DFT results

We ran vdW-DF2 on neutral antisite palladium on the sulfur sublattice in PdBiS (space group P2_13, No. 198) (24-atom cell, from the pure elements) (remark: doubtful: it includes the strain energy of another functional's geometry) and found that its energy of formation is 1.28 eV.
We ran LDA on the neutral arsenic vacancy (site 2 of 2) in Y8As4PSe3 (space group R-3m, No. 166) (32-atom cell) and found that its average DOS within approximately ±0.4 eV of the Fermi level is 0.340 states/eV per atom.
We ran SevenNet-0 (machine-learned potential) on the CuIn2PSe2 (1 0 0) surface (space group I-4m2, No. 119) (4.1 Å film) and found that its surface energy is 0.32 J/m².
When substitutional gold on the silver site (next to 8 Ag and 4 Cu) in Ag4Cu (space group I4/mmm, No. 139) (1 in 20) is calculated with MS1, the average DOS within approximately ±0.4 eV of the Fermi level is 0.255 states/eV per atom.
When NbWAlC (space group P-3m1, No. 164) is calculated with r²SCAN, the average DOS within approximately ±0.4 eV of the Fermi level is 0.393 states/eV per atom.
When substitutional rhodium on the germanium site in A15 V3Ge (space group Pm-3n, No. 223) (1 in 8) is calculated with r²SCAN, the average DOS within approximately ±0.4 eV of the Fermi level is 1.056 states/eV per atom.
When ordered Zr0.4Ti0.6N (space group Immm, No. 71) is calculated with PBEsol, the formation energy per atom is -1.86 eV atom⁻¹.
We ran HSE06 on substitutional lead on the tin site (next to 4 S and 2 Se) in a sheet of HfSn2S3Se3 (25% Pb) and found that its electron affinity χ is 5.78 eV.